Crystal, Space group, Case, Method, Result
Zr5TaC6, C2/m, (10-1) surface, r2SCAN meta-GGA, surface energy σ 1.65 J m-2
HgSrBr₄, "I4₁/a, tetragonal", -, r2SCAN meta-GGA, density 5.15 g/cm3; signed distance to the hull of all other phases (positive above) 23 meV per atom; cohesive energy per atom 2.73 eV per atom